HSE06 on r²SCAN geometries gives a Ga atom (neighbours O at 1.83, 1.83 and 1.89 Å; nearest metal Ga at 3.03 Å; 1.91 Å from the defect) with the most spin in its sphere at an O vacancy (charge +1; the missing O was bonded to 3 Ga; nearest metals Ga at 1.8 Å, Ga at 1.9 Å, Ga at 2.5 Å, Zn at 3.1 Å and Ga at 3.4 Å) in amorphous Ga-Zn oxide (Ga:Zn = 5:1) (remark: not checked against measurements; a learned potential made the glass; this method's Ga and In couplings were 30 to 70% too small in two measured radicals; the isotropic part lacks core polarization; this form is never the stable one in HSE06) an isotropic ⁶⁹Ga hyperfine coupling of 1963 MHz, a principal ⁶⁹Ga hyperfine value (smallest in size) of 1892 MHz, a principal ⁶⁹Ga hyperfine value (middle in size) of 1894 MHz and a principal ⁶⁹Ga hyperfine value (largest in size) of 2103 MHz.

HSE06 on r²SCAN geometries predicts that a Ga atom (neighbours O at 1.85, 1.87 and 1.89 Å; nearest metal Zn at 2.84 Å; 1.78 Å from the defect) with the most spin in its sphere at an O vacancy (charge +1; the missing O was bonded to 2 Ga and 1 Zn; nearest metals Zn at 1.8 Å, Ga at 1.8 Å, Ga at 2.8 Å, Ga at 3.7 Å and In at 3.9 Å) in low-density a-InGaZnO$_4$ (ρ = 5.24 g/cm³) (remark: not checked against measurements; a learned potential made the glass; this method's Ga and In couplings were 30 to 70% too small in two measured radicals; the isotropic part lacks core polarization; this form is never the stable one in HSE06) has an isotropic ⁶⁹Ga hyperfine coupling of 2164 MHz, a principal ⁶⁹Ga hyperfine value (smallest in size) of 2089 MHz, a principal ⁶⁹Ga hyperfine value (middle in size) of 2089 MHz and a principal ⁶⁹Ga hyperfine value (largest in size) of 2314 MHz.

LAK on r²SCAN geometries gives a Ga atom (neighbours O at 1.80, 1.90 and 1.91 Å; H at 1.92 Å; nearest metal Ga at 2.77 Å; 1.62 Å from the defect) with the most spin in its sphere at an O vacancy holding one H (charge 0; as H on metal; the missing O was bonded to 4 Ga; nearest metals Ga at 1.6 Å, Ga at 2.0 Å, Ga at 2.2 Å, Ga at 2.2 Å and Ga at 3.3 Å) in non-crystalline Ga$_2$O$_3$ (remark: not checked against measurements; a learned potential made the glass; it may ionize in a larger cell; the isotropic part lacks core polarization; this form is never the stable one in HSE06) an isotropic ⁶⁹Ga hyperfine coupling of 2034 MHz, a principal ⁶⁹Ga hyperfine value (smallest in size) of 1972 MHz, a principal ⁶⁹Ga hyperfine value (middle in size) of 1975 MHz and a principal ⁶⁹Ga hyperfine value (largest in size) of 2156 MHz.